Relaxed structures from a DFT study of interstitial H in amorphous In-Sn-Zn oxide (In:Sn:Zn = 1:1:1)

They can include metastable forms and reference structures, such as a clean host or a free molecule. Learned potentials proposed many of the starting structures, and made any amorphous part.

A periodic cell (HIn20O90Sn20Zn20, charge +1), relaxed in r2SCAN:
151
Lattice="12.3231 0 0 0 12.3231 0 0 0 12.3231" pbc="T T T"
O 0.789 10.603 0.116
O 10.401 10.849 0.071
Zn 8.65 11.791 0.33
Zn 2.581 11.317 0.421
H 12.303 3.472 0.624
In 5.417 5.21 0.566
Zn 10.464 1.894 0.714
O 7.625 4.863 0.748
O 2.246 1.126 0.897
O 5.361 3.151 0.854
In 7.367 2.751 1.111
O 10.538 5.674 1.056
O 5.678 7.347 1.071
O 2.485 8.421 1.102
O 8.608 8.355 1.101
O 11.858 0.368 1.332
In 4.366 1.365 1.347
O 8.846 1.241 1.414
O 2.586 4.755 1.417
O 11.763 8.611 1.371
O 6.263 0.549 1.529
O 11.886 3.092 1.479
Sn 11.71 10.65 1.661
In 8.767 6.356 1.806
In 5.778 10.693 1.905
O 3.738 11.179 1.916
O 7.943 11.036 2.028
Sn 0.866 1.565 2.266
In 2.208 6.671 2.284
Zn 11.367 4.872 2.576
O 4.977 5.287 2.725
Zn 8.61 9.384 2.942
Sn 7.642 0.519 3.041
Sn 5.605 7.325 3.157
O 0.782 10.115 3.233
O 10.5 10.313 3.231
O 7.331 2.709 3.326
In 3.293 3.926 3.334
O 0.172 6.378 3.311
O 6.472 9.164 3.276
Zn 2.821 9.937 3.287
O 4 1.832 3.365
O 7.384 6.196 3.413
O 3.697 8.05 3.416
O 1.346 3.035 3.547
In 11.529 8.238 3.476
O 9.569 7.575 3.649
O 9.748 4.725 3.678
O 0.546 0.592 4.032
O 6.074 12.019 4.139
In 6.208 4.414 4.217
O 2.532 5.731 4.154
O 9.129 0.798 4.265
In 9.171 2.936 4.675
In 11.921 11.124 4.706
O 3.263 11.258 4.734
Sn 4.404 0.613 4.955
Zn 0.751 5.554 4.977
Sn 8.936 6.119 5.017
O 5.468 6.623 5.129
Zn 6.457 10.257 5.074
O 4.369 3.97 5.2
O 11.091 2.5 5.342
O 8.324 10.511 5.324
Sn 0.737 2.202 5.355
In 3.384 7.044 5.542
O 11.451 8.841 5.55
O 7.69 4.552 5.658
O 2.294 8.883 5.715
O 2.815 1.625 5.997
O 0.918 4.072 6.098
O 8.09 7.666 6.054
O 5.199 9.183 6.058
In 8.911 0.099 6.238
O 10.788 11.411 6.34
O 5.612 1.849 6.425
O 10.275 5.569 6.44
In 9.518 9.249 6.445
Sn 3.461 10.287 6.529
O 8.667 2.203 6.617
Zn 0.643 8.297 6.572
O 1.512 6.492 6.742
O 4.833 11.757 6.687
Sn 6.168 7.549 6.812
Sn 4.004 3.083 6.967
O 0.336 1.216 7.073
Zn 10.806 2.21 7.277
In 7.159 3.431 7.48
O 4.275 6.975 7.576
O 2.087 11.446 7.738
O 7.565 12.005 7.77
O 5.239 4.171 8.034
Sn 1.081 4.868 8.007
Sn 5.728 0.494 8.136
Sn 1.986 1.12 8.148
O 2.31 3.241 8.117
O 6.829 6.345 8.316
O 7.012 9.043 8.251
Zn 11.119 11.505 8.25
Sn 10.23 5.255 8.438
O 3.456 9.403 8.412
O 9.663 10.07 8.395
O 10.12 0.847 8.5
O 11.618 3.62 8.454
O 0.819 8.727 8.45
O 3.954 1.385 8.622
O 9.692 7.278 8.664
Zn 2.489 7.504 8.661
O 8.538 4.108 8.877
O 12.054 6.085 8.964
O 6.679 1.945 9.204
Zn 11.468 8.051 9.166
Zn 5.205 9.346 9.154
Sn 7.957 10.732 9.303
O 2.459 5.669 9.432
In 4.879 5.813 9.403
Sn 1.867 10.277 9.436
Sn 7.89 7.627 9.452
O 5.844 11.193 9.498
O 12.283 10.946 9.671
In 8.787 1.583 9.889
O 1.122 1.245 10.017
Zn 12.073 2.75 10.179
O 5.412 7.835 10.305
O 10.06 4.982 10.525
Zn 5.262 2.71 10.663
O 6.054 4.559 10.747
O 2.254 8.658 10.715
O 8.207 9.24 10.712
O 2.913 11.389 10.794
O 8.328 12.054 10.767
O 3.351 3.31 11.031
Sn 8.092 4.69 10.955
Zn 2.75 1.472 11.075
O 11.416 8.068 11.125
O 10.83 1.573 11.174
O 7.913 6.679 11.17
Zn 4.936 11.485 11.179
In 11.896 12.125 11.277
O 8.285 2.782 11.504
O 0.448 4.023 11.49
O 4.63 0.996 11.574
Sn 2.307 4.875 11.62
In 11.526 5.845 11.585
O 3.935 6.074 11.64
In 4.098 8.191 11.983
Zn 9.867 8.938 12.024
Zn 7.012 8.389 12.236
Sn 0.849 8.476 12.187
O 1.072 6.461 12.296
O 5.491 9.9 12.268

A periodic cell (HIn20O90Sn20Zn20, charge +1), relaxed in HSE06:
151
Lattice="12.3231 0 0 0 12.3231 0 0 0 12.3231" pbc="T T T"
O 0.765 10.597 0.125
O 10.399 10.85 0.09
Zn 8.632 11.776 0.327
Zn 2.566 11.31 0.439
In 5.437 5.221 0.555
H 12.305 3.425 0.683
O 7.641 4.924 0.695
Zn 10.514 1.802 0.794
O 5.448 3.143 0.77
O 2.267 1.106 0.96
In 7.455 2.846 1.095
O 10.528 5.651 1.081
O 5.678 7.343 1.069
O 8.593 8.349 1.074
O 2.451 8.366 1.107
In 4.387 1.423 1.336
O 11.868 0.339 1.428
O 8.802 1.251 1.379
O 11.763 8.606 1.387
O 6.191 0.473 1.539
O 11.908 3.052 1.534
O 2.508 4.728 1.479
Sn 11.711 10.631 1.672
In 8.773 6.381 1.805
In 5.757 10.658 1.854
O 3.719 11.064 1.918
O 7.92 11.047 2.024
Sn 0.892 1.534 2.321
In 2.21 6.655 2.313
Zn 11.364 4.878 2.608
O 4.979 5.262 2.708
Zn 8.598 9.396 2.915
Sn 7.587 0.543 3.002
Sn 5.604 7.316 3.139
O 6.45 9.162 3.248
O 10.489 10.298 3.224
O 7.325 2.727 3.274
O 0.177 6.393 3.336
Zn 2.809 9.936 3.326
O 0.752 10.115 3.256
O 4.027 1.845 3.361
In 3.283 3.924 3.375
O 7.384 6.191 3.395
O 3.7 8.02 3.412
In 11.52 8.241 3.49
O 1.365 3.003 3.59
O 9.575 7.548 3.645
O 9.746 4.699 3.701
O 0.564 0.583 4.081
O 9.071 0.814 4.228
In 6.213 4.413 4.2
O 2.54 5.728 4.179
O 6.099 12.077 4.195
In 9.178 2.921 4.686
In 11.881 11.142 4.697
O 3.29 11.272 4.753
Sn 4.41 0.627 4.966
Zn 0.761 5.573 5.01
Sn 8.93 6.102 5.012
Zn 6.447 10.27 5.031
O 5.481 6.647 5.104
O 4.397 3.961 5.199
O 8.321 10.486 5.315
Sn 0.733 2.208 5.385
O 11.09 2.466 5.353
In 3.398 7.065 5.526
O 7.691 4.53 5.634
O 11.445 8.864 5.557
O 2.325 8.907 5.714
O 2.841 1.642 6
O 8.1 7.654 6.05
O 0.889 4.076 6.12
O 5.215 9.21 6.063
In 8.859 0.079 6.175
O 10.759 11.468 6.322
O 5.626 1.854 6.436
O 10.262 5.563 6.428
In 9.515 9.243 6.435
Sn 3.479 10.307 6.545
O 8.673 2.176 6.614
Zn 0.666 8.328 6.561
O 1.524 6.505 6.733
O 4.829 11.782 6.705
Sn 6.169 7.568 6.785
Sn 4.034 3.085 6.968
O 0.369 1.228 7.091
Zn 10.809 2.196 7.296
In 7.179 3.417 7.472
O 4.29 6.992 7.523
O 2.116 11.46 7.76
O 7.572 12.025 7.766
O 5.271 4.188 8.002
Sn 1.12 4.876 8.008
Sn 5.739 0.51 8.137
Sn 2.017 1.13 8.148
O 2.341 3.255 8.095
Zn 11.084 11.524 8.241
O 6.825 6.403 8.298
O 7.009 9.054 8.254
Sn 10.267 5.258 8.415
O 0.844 8.736 8.441
O 3.457 9.415 8.416
O 9.629 10.093 8.36
O 11.623 3.625 8.474
O 10.162 0.892 8.592
O 3.973 1.405 8.616
O 9.753 7.299 8.605
Zn 2.513 7.515 8.631
O 8.531 4.191 8.836
O 12.086 6.071 8.932
O 6.703 1.949 9.199
Zn 11.536 8.013 9.192
Zn 5.209 9.331 9.166
Sn 7.939 10.738 9.281
O 2.514 5.683 9.401
In 4.878 5.825 9.356
Sn 7.971 7.647 9.373
Sn 1.868 10.28 9.44
O 5.845 11.2 9.483
O 12.284 10.945 9.649
In 8.769 1.56 9.918
O 1.147 1.243 9.995
Zn 12.078 2.713 10.19
O 5.269 7.798 10.293
O 10.033 5.079 10.494
Zn 5.255 2.732 10.735
O 6.032 4.59 10.719
O 2.213 8.686 10.74
O 8.217 9.237 10.669
O 2.897 11.383 10.806
O 8.316 12.034 10.76
Sn 8.069 4.728 10.879
Zn 2.74 1.458 11.085
O 3.323 3.303 11.101
O 7.856 6.707 11.082
O 11.409 8.053 11.142
O 10.871 1.531 11.245
Zn 4.915 11.479 11.159
In 11.871 12.072 11.264
O 8.3 2.842 11.458
O 0.435 4.008 11.507
O 4.611 0.989 11.582
In 11.51 5.804 11.62
Sn 2.285 4.851 11.698
O 3.885 6.048 11.749
In 4.054 8.165 11.992
Zn 9.854 8.946 12.002
Zn 6.996 8.351 12.178
Sn 0.83 8.456 12.2
O 5.476 9.869 12.23
O 1.044 6.444 12.269

A periodic cell (HIn20O90Sn20Zn20, charge -1), relaxed in r2SCAN:
151
Lattice="12.3231 0 0 0 12.3231 0 0 0 12.3231" pbc="T T T"
O 1.081 6.461 0.053
O 0.78 10.55 0.104
O 10.405 10.869 0.107
Zn 8.674 11.806 0.334
Zn 2.507 11.363 0.434
In 5.368 5.192 0.559
Zn 10.511 1.974 0.654
O 5.396 3.134 0.841
O 7.615 4.865 0.768
O 2.328 1.278 0.888
O 12.114 0.449 0.951
In 7.404 2.753 1.131
O 10.505 5.626 1.057
O 5.647 7.32 1.066
O 8.562 8.319 1.084
O 2.501 8.425 1.095
O 2.729 4.796 1.344
O 11.639 8.64 1.312
O 8.883 1.232 1.428
In 4.391 1.351 1.362
O 6.283 0.541 1.503
Sn 11.706 10.719 1.739
O 11.636 3.005 1.814
In 8.776 6.343 1.839
In 5.759 10.683 1.918
O 3.73 11.248 1.89
O 7.933 11.025 2.022
Sn 0.826 1.747 2.145
In 2.171 6.671 2.253
Zn 11.38 4.801 2.555
H 10.907 12.319 2.606
O 5.02 5.252 2.735
Zn 8.621 9.323 2.872
Sn 7.641 0.5 3.021
O 0.753 10.019 3.127
Sn 5.602 7.313 3.153
In 3.357 3.949 3.307
O 0.168 6.401 3.261
O 6.49 9.148 3.272
Zn 2.71 9.988 3.257
O 10.406 10.126 3.29
O 4.14 1.875 3.392
O 7.382 2.666 3.353
O 7.373 6.177 3.428
O 3.711 8.059 3.414
O 1.438 3.139 3.521
O 9.597 7.473 3.603
In 11.561 8.321 3.55
O 9.768 4.689 3.737
O 0.743 0.661 3.882
O 2.55 5.742 4.124
O 6.077 11.999 4.114
In 6.229 4.399 4.231
O 9.06 0.713 4.363
In 11.122 12.116 4.37
In 9.218 2.929 4.695
O 3.326 11.233 4.712
Zn 0.762 5.549 4.909
Sn 4.431 0.604 4.95
Sn 8.963 6.118 5.034
O 5.466 6.632 5.131
Zn 6.442 10.234 5.064
O 11.123 2.068 5.191
O 4.376 4.003 5.223
Sn 0.859 2.193 5.279
In 3.393 7.061 5.52
O 8.248 10.569 5.463
O 7.662 4.554 5.681
O 11.286 8.338 5.69
O 2.282 8.874 5.734
O 2.857 1.631 5.967
O 0.684 4.059 6.046
O 8.093 7.669 6.04
O 5.184 9.183 6.069
O 10.753 11.362 6.232
In 8.854 0.105 6.426
O 5.646 1.847 6.447
In 9.563 9.281 6.378
O 10.169 5.344 6.463
Sn 3.443 10.294 6.523
O 8.715 2.242 6.62
Zn 0.621 8.3 6.552
O 1.565 6.453 6.704
O 4.817 11.772 6.71
Sn 6.185 7.551 6.811
O 0.385 1.234 7.025
Sn 4.038 3.084 6.968
Zn 10.879 2.168 7.24
In 7.167 3.446 7.492
O 4.305 6.982 7.586
O 2.119 11.46 7.772
O 7.498 12.016 7.87
O 2.286 3.259 8.007
Sn 1.055 4.865 7.953
O 5.249 4.178 8.051
Sn 5.683 0.493 8.195
Sn 1.982 1.126 8.164
Zn 11.149 11.46 8.153
O 6.851 6.336 8.319
O 7.003 9.038 8.258
O 10.065 0.781 8.392
O 11.587 3.578 8.43
O 0.811 8.729 8.439
O 3.444 9.393 8.41
O 9.644 10.093 8.364
Sn 10.21 5.21 8.453
O 3.937 1.439 8.608
O 9.687 7.244 8.648
Zn 2.484 7.497 8.615
O 12.032 6.075 8.847
O 8.54 4.03 8.932
Zn 11.467 8.007 9.145
Zn 5.196 9.341 9.144
O 6.668 1.95 9.222
Sn 7.957 10.714 9.341
O 2.445 5.677 9.384
In 4.895 5.829 9.409
Sn 7.912 7.629 9.449
Sn 1.858 10.259 9.452
O 5.806 11.18 9.536
O 12.284 10.991 9.625
In 8.808 1.596 9.876
O 1.14 1.274 10.016
Zn 12.069 2.754 10.171
O 5.444 7.862 10.325
O 10.061 5.001 10.531
Zn 5.291 2.711 10.693
O 2.229 8.635 10.717
O 8.219 9.23 10.718
O 6.066 4.567 10.758
O 2.894 11.381 10.805
O 8.332 12.069 10.768
O 3.389 3.349 10.976
Sn 8.098 4.689 10.99
Zn 2.731 1.54 11.138
O 10.756 1.595 11.07
O 11.43 8.007 11.098
O 7.905 6.673 11.164
Zn 4.896 11.475 11.214
O 0.502 4.131 11.254
In 11.882 12.132 11.256
O 8.281 2.776 11.522
O 4.626 1 11.56
Sn 2.319 4.908 11.551
In 11.544 5.802 11.639
O 3.953 6.095 11.553
In 4.079 8.201 11.974
Zn 6.994 8.359 12.201
Sn 0.821 8.485 12.223
Zn 9.976 8.895 12.171
O 5.479 9.892 12.29

A periodic cell (HIn20O90Sn20Zn20, charge -1), relaxed in HSE06:
151
Lattice="12.3231 0 0 0 12.3231 0 0 0 12.3231" pbc="T T T"
O 1.064 6.443 0.038
O 0.774 10.522 0.12
O 10.412 10.86 0.135
Zn 8.67 11.786 0.337
In 5.415 5.204 0.544
Zn 2.505 11.343 0.45
Zn 10.55 1.909 0.704
O 7.641 4.894 0.724
O 5.457 3.14 0.802
O 2.343 1.265 0.929
O 12.142 0.403 1
In 7.46 2.806 1.11
O 10.507 5.608 1.077
O 5.661 7.319 1.062
O 8.564 8.301 1.069
O 2.487 8.368 1.092
O 11.646 8.623 1.314
O 8.853 1.238 1.405
In 4.409 1.406 1.35
O 2.637 4.757 1.398
O 6.234 0.496 1.517
O 11.671 2.972 1.834
In 8.787 6.345 1.845
Sn 11.72 10.692 1.759
In 5.744 10.669 1.883
O 3.716 11.162 1.903
O 7.913 11.039 2.024
Sn 0.851 1.722 2.184
In 2.162 6.651 2.274
H 10.884 0.009 2.631
Zn 11.377 4.778 2.572
O 5.013 5.242 2.711
Zn 8.614 9.334 2.84
Sn 7.606 0.518 3.003
Sn 5.598 7.312 3.136
O 0.748 9.99 3.131
O 6.471 9.151 3.246
O 7.378 2.682 3.312
In 3.349 3.952 3.333
O 0.173 6.402 3.281
Zn 2.707 9.995 3.287
O 10.405 10.108 3.261
O 4.142 1.878 3.385
O 7.367 6.174 3.407
O 3.713 8.036 3.409
O 1.451 3.112 3.557
O 9.599 7.444 3.613
In 11.548 8.31 3.553
O 9.759 4.668 3.752
O 0.738 0.661 3.916
O 2.558 5.741 4.145
O 6.087 12.043 4.148
In 6.233 4.405 4.205
O 9.019 0.736 4.349
In 11.1 12.164 4.379
In 9.207 2.921 4.701
O 3.332 11.252 4.736
Zn 0.774 5.564 4.939
Sn 4.429 0.617 4.954
Sn 8.951 6.106 5.035
Zn 6.44 10.249 5.032
O 5.474 6.66 5.109
O 11.121 2.067 5.205
O 4.406 3.992 5.212
Sn 0.858 2.199 5.303
In 3.403 7.083 5.506
O 8.248 10.568 5.459
O 7.654 4.547 5.66
O 11.297 8.391 5.683
O 2.309 8.895 5.741
O 2.871 1.65 5.965
O 8.096 7.665 6.038
O 0.684 4.061 6.066
O 5.199 9.211 6.077
O 10.727 11.413 6.23
In 8.824 0.108 6.408
In 9.562 9.292 6.36
O 5.648 1.85 6.452
O 10.158 5.362 6.46
Zn 0.637 8.332 6.546
Sn 3.456 10.313 6.538
O 8.703 2.238 6.614
O 1.569 6.465 6.699
O 4.807 11.797 6.721
Sn 6.181 7.569 6.789
O 0.411 1.251 7.038
Sn 4.058 3.088 6.959
Zn 10.884 2.162 7.254
In 7.176 3.447 7.487
O 4.31 6.998 7.542
O 2.136 11.477 7.794
O 7.493 12.02 7.866
O 2.313 3.272 7.992
O 5.263 4.187 8.031
Sn 1.093 4.875 7.954
Sn 5.689 0.508 8.19
Sn 2.005 1.138 8.168
Zn 11.111 11.471 8.174
O 6.835 6.382 8.301
O 6.996 9.042 8.261
O 9.612 10.104 8.338
O 10.051 0.803 8.418
O 11.583 3.578 8.442
Sn 10.237 5.212 8.439
O 0.819 8.744 8.437
O 3.438 9.411 8.412
O 3.951 1.454 8.602
O 9.726 7.245 8.628
Zn 2.499 7.511 8.596
O 12.057 6.059 8.821
O 8.525 4.119 8.897
Zn 5.193 9.332 9.147
O 6.687 1.951 9.212
Zn 11.512 7.976 9.165
Sn 7.933 10.708 9.323
O 2.491 5.689 9.368
In 4.885 5.839 9.383
Sn 7.959 7.637 9.393
Sn 1.855 10.267 9.459
O 5.801 11.189 9.522
O 12.289 11.008 9.633
In 8.804 1.557 9.907
O 1.163 1.282 10.002
Zn 12.073 2.73 10.177
O 5.329 7.831 10.308
O 10.052 5.044 10.516
Zn 5.282 2.723 10.709
O 6.054 4.584 10.734
O 2.206 8.655 10.73
O 8.203 9.22 10.681
O 2.879 11.379 10.817
O 8.324 12.038 10.765
Sn 8.088 4.708 10.928
O 3.372 3.342 11.026
O 10.778 1.553 11.109
O 7.863 6.681 11.095
O 11.436 7.985 11.111
Zn 2.726 1.528 11.154
O 0.505 4.131 11.242
Zn 4.883 11.472 11.198
In 11.88 12.09 11.293
O 8.286 2.809 11.478
O 4.62 0.999 11.568
Sn 2.31 4.886 11.615
O 3.928 6.063 11.633
In 11.536 5.77 11.662
In 4.057 8.175 11.981
Zn 6.996 8.339 12.165
Sn 0.82 8.461 12.229
Zn 10.002 8.88 12.192
O 5.466 9.873 12.267

A periodic cell (HIn20O90Sn20Zn20, charge -1), relaxed in r2SCAN:
151
Lattice="12.3231 0 0 0 12.3231 0 0 0 12.3231" pbc="T T T"
O 1.101 6.395 0.019
O 0.76 10.535 0.037
O 10.367 10.742 0.065
Zn 8.554 11.533 0.257
Zn 2.533 11.316 0.411
In 5.473 5.186 0.602
O 2.375 0.981 0.787
Zn 10.338 1.625 0.774
O 5.66 3.109 0.845
O 7.742 5.026 0.753
O 5.679 7.343 1.092
O 2.479 8.339 1.088
O 8.639 8.254 1.112
O 8.52 0.962 1.208
O 11.799 0.297 1.262
In 4.388 1.511 1.26
In 7.726 2.96 1.25
O 10.766 5.435 1.3
O 11.681 8.573 1.372
O 2.632 4.758 1.477
H 10.199 3.943 1.594
Sn 11.775 10.61 1.669
O 5.87 0.233 1.831
In 5.638 10.454 1.85
Sn 0.796 1.882 1.857
O 9.869 3.068 1.934
O 3.62 10.806 1.853
In 8.989 6.355 1.961
O 7.826 10.872 1.986
In 2.24 6.693 2.364
O 5.027 5.242 2.749
Sn 7.533 0.403 2.918
Zn 11.709 4.91 2.957
Zn 8.606 9.385 3.035
Sn 5.64 7.264 3.17
O 0.762 10.021 3.168
O 10.492 10.511 3.231
O 3.929 1.897 3.335
O 6.421 9.122 3.328
Zn 2.705 9.916 3.324
O 7.333 2.673 3.378
In 3.219 3.943 3.394
O 3.735 8.002 3.441
O 7.46 6.186 3.454
O 0.295 6.617 3.462
O 1.001 3.547 3.562
O 9.622 7.69 3.69
In 11.619 8.472 3.657
O 0.639 0.855 3.772
O 9.908 4.885 3.852
O 9.152 0.712 4.063
In 6.216 4.411 4.278
O 2.598 5.749 4.256
In 11.174 12.241 4.364
In 9.208 2.971 4.5
O 6.312 12.226 4.512
O 3.409 11.268 4.674
Sn 4.436 0.682 4.945
Zn 6.367 10.257 5.043
Zn 0.833 5.682 5.105
Sn 8.976 6.184 5.126
O 11.042 2.171 5.169
Sn 0.746 2.353 5.23
O 4.381 3.949 5.221
O 5.518 6.616 5.153
O 8.266 10.444 5.176
In 3.438 7.128 5.566
O 7.71 4.572 5.681
O 11.334 8.518 5.749
O 2.276 8.933 5.681
O 2.825 1.7 5.949
In 8.59 0.096 6.072
O 8.107 7.723 6.105
O 5.16 9.2 6.081
O 0.652 4.149 6.179
O 10.576 11.513 6.209
In 9.558 9.359 6.378
O 5.64 1.891 6.488
O 8.672 2.182 6.461
O 10.223 5.468 6.535
Sn 3.423 10.349 6.514
Zn 0.666 8.362 6.608
O 4.751 11.832 6.736
O 1.601 6.525 6.835
Sn 6.184 7.572 6.829
O 0.336 1.29 6.929
Sn 4.041 3.106 7.013
Zn 10.777 2.183 7.217
In 7.212 3.412 7.465
O 4.311 7.008 7.571
O 2.043 11.467 7.709
O 7.489 11.99 7.735
O 5.292 4.205 8.041
Sn 1.946 1.143 8.06
O 2.304 3.276 8.063
Sn 1.089 4.881 8.065
Zn 11.033 11.573 8.13
Sn 5.686 0.517 8.188
O 6.87 6.368 8.318
O 6.978 9.059 8.253
O 9.625 10.108 8.347
O 3.415 9.435 8.39
O 10.132 0.921 8.544
O 11.56 3.568 8.482
Sn 10.258 5.222 8.505
O 0.819 8.733 8.487
O 3.91 1.431 8.61
O 9.75 7.269 8.677
Zn 2.514 7.517 8.694
O 8.554 4.091 8.912
O 12.078 6.059 8.987
Zn 5.161 9.349 9.15
O 6.719 1.946 9.202
Zn 11.508 7.999 9.2
Sn 7.931 10.735 9.274
In 4.894 5.822 9.406
Sn 7.963 7.668 9.398
Sn 1.831 10.304 9.44
O 2.535 5.665 9.455
O 5.822 11.19 9.493
O 12.232 11.001 9.569
O 1.161 1.244 9.93
In 8.816 1.604 9.956
Zn 12.079 2.648 10.175
O 5.262 7.807 10.251
O 10.033 5.09 10.599
O 2.225 8.659 10.719
O 8.209 9.25 10.691
O 8.335 12.033 10.723
Zn 5.413 2.696 10.794
O 6.057 4.577 10.766
O 2.926 11.409 10.757
Sn 8.076 4.738 10.946
Zn 2.814 1.391 11.005
O 7.811 6.717 11.099
O 10.804 1.526 11.217
O 3.44 3.237 11.208
O 11.431 7.942 11.152
Zn 4.946 11.442 11.207
O 0.536 4.039 11.263
In 11.758 12.01 11.262
O 4.768 0.972 11.527
O 8.271 2.846 11.505
Sn 2.349 4.824 11.654
In 11.587 5.681 11.718
O 3.963 6.023 11.71
In 4.068 8.15 11.978
Zn 9.953 8.817 12.122
Zn 7.061 8.286 12.233
Sn 0.835 8.407 12.214
O 5.519 9.812 12.171

A periodic cell (HIn20O90Sn20Zn20, charge -1), relaxed in HSE06:
151
Lattice="12.3231 0 0 0 12.3231 0 0 0 12.3231" pbc="T T T"
O 0.751 10.52 0.061
O 10.362 10.734 0.089
Zn 8.552 11.543 0.265
Zn 2.53 11.305 0.432
In 5.498 5.186 0.595
O 7.747 5.027 0.72
O 2.398 0.968 0.818
Zn 10.36 1.611 0.773
O 5.685 3.112 0.839
O 5.688 7.337 1.092
O 8.629 8.241 1.099
O 2.463 8.3 1.089
O 8.529 0.97 1.218
In 7.752 2.964 1.223
O 11.81 0.275 1.28
In 4.41 1.52 1.259
O 10.749 5.461 1.297
O 11.674 8.571 1.375
H 10.206 3.961 1.541
O 2.559 4.756 1.531
Sn 11.78 10.596 1.688
O 5.888 0.232 1.79
In 5.646 10.458 1.833
Sn 0.81 1.858 1.887
O 9.88 3.089 1.873
O 3.632 10.769 1.858
In 8.969 6.353 1.95
O 7.823 10.886 1.998
In 2.25 6.693 2.397
O 5.027 5.243 2.736
Sn 7.523 0.416 2.916
Zn 11.677 4.933 2.959
Zn 8.6 9.37 3.002
Sn 5.637 7.263 3.16
O 0.759 9.986 3.163
O 10.501 10.513 3.237
O 3.945 1.901 3.332
O 6.415 9.12 3.308
Zn 2.705 9.932 3.348
O 7.352 2.68 3.352
In 3.209 3.937 3.416
O 7.456 6.186 3.44
O 3.74 7.991 3.438
O 0.304 6.607 3.474
O 1.023 3.545 3.628
O 9.624 7.671 3.685
In 11.616 8.453 3.657
O 0.608 0.853 3.805
O 9.889 4.863 3.864
O 9.127 0.714 4.08
In 6.219 4.406 4.247
O 2.622 5.752 4.277
In 11.146 12.248 4.366
In 9.192 2.966 4.529
O 6.266 12.226 4.461
O 3.389 11.286 4.7
Sn 4.423 0.686 4.945
Zn 6.371 10.273 5.023
Zn 0.861 5.652 5.112
Sn 8.96 6.174 5.12
O 5.526 6.644 5.137
O 11.027 2.169 5.196
O 4.404 3.94 5.205
O 8.264 10.471 5.208
Sn 0.727 2.356 5.255
In 3.451 7.145 5.564
O 7.693 4.569 5.659
O 11.343 8.547 5.739
O 2.302 8.944 5.696
O 2.832 1.714 5.941
In 8.618 0.103 6.11
O 8.115 7.723 6.095
O 5.174 9.223 6.088
O 0.624 4.147 6.217
O 10.584 11.526 6.212
In 9.562 9.366 6.358
O 5.639 1.881 6.469
O 8.648 2.185 6.462
O 10.188 5.476 6.538
Sn 3.434 10.361 6.53
Zn 0.678 8.376 6.605
O 4.751 11.843 6.733
O 1.611 6.533 6.829
Sn 6.189 7.592 6.809
O 0.361 1.303 6.948
Sn 4.063 3.102 6.992
Zn 10.792 2.184 7.244
In 7.219 3.421 7.462
O 4.327 7.026 7.543
O 2.071 11.486 7.735
O 7.479 11.981 7.734
O 2.335 3.297 8.033
O 5.305 4.207 8.012
Sn 1.977 1.161 8.059
Sn 1.134 4.902 8.061
Zn 11.021 11.566 8.148
Sn 5.694 0.523 8.172
O 6.862 6.402 8.298
O 6.974 9.052 8.262
O 9.599 10.11 8.325
O 3.413 9.449 8.398
O 10.085 0.908 8.527
O 11.537 3.56 8.51
Sn 10.273 5.216 8.497
O 0.825 8.75 8.487
O 3.934 1.452 8.582
O 9.779 7.26 8.674
Zn 2.534 7.535 8.697
O 8.537 4.153 8.894
O 12.096 6.035 8.968
O 6.733 1.942 9.178
Zn 11.545 7.968 9.217
Zn 5.162 9.331 9.157
Sn 7.914 10.724 9.262
O 2.572 5.679 9.435
In 4.898 5.822 9.367
Sn 7.998 7.665 9.362
Sn 1.834 10.311 9.448
O 5.817 11.192 9.479
O 12.249 11.023 9.583
O 1.201 1.272 9.908
In 8.801 1.57 9.962
Zn 12.098 2.637 10.187
O 5.171 7.778 10.247
O 10.023 5.119 10.591
O 6.044 4.582 10.748
O 2.201 8.68 10.738
O 8.207 9.235 10.662
O 8.325 12.008 10.717
Zn 5.391 2.706 10.801
O 2.915 11.4 10.774
Sn 8.067 4.742 10.909
Zn 2.799 1.392 11.045
O 7.775 6.712 11.047
O 10.82 1.481 11.211
O 11.436 7.939 11.162
Zn 4.933 11.444 11.186
O 3.421 3.24 11.267
O 0.537 4.034 11.293
In 11.742 11.965 11.293
O 4.76 0.977 11.526
O 8.283 2.856 11.47
Sn 2.337 4.813 11.728
In 11.577 5.662 11.723
O 3.936 6.003 11.791
In 4.049 8.127 11.993
Zn 9.961 8.81 12.132
Zn 7.054 8.271 12.204
Sn 0.828 8.396 12.225
O 5.503 9.799 12.165
O 1.081 6.391 12.311
